We ran DFT (PBEsol) on a neutral Mo vacancy (site 5 of 7) in W2Mo13 (P-1) (30-atom cell) and found that its near-Fermi-level density of states (DOS, window half-width ≈ 0.4 eV) is 0.648 states/eV per atom.

When In7P3As4 (Imm2) is calculated with MS-B86bl, the calculated widest gap in the density of states around EF is 0.238 eV and the calculated HOMO-LUMO gap is 0.238 eV.

We ran BEEF-vdW on Rh₆HfSb (No. 123) and found that its near-Fermi-level density of states (DOS, window half-width ≈ 0.4 eV) is 0.749 states/eV per atom.

When Cd substituting for Al in CaMgAl4 (F-43m) (25% Cd) is calculated with r2SCAN meta-GGA, the near-Fermi-level density of states (DOS, window half-width ≈ 0.4 eV) is 0.486 states/eV per atom.